Nb2AsP (Imm2), (010) surface, 6.9 Å film; GGA-PBE; work function: 4.60 eV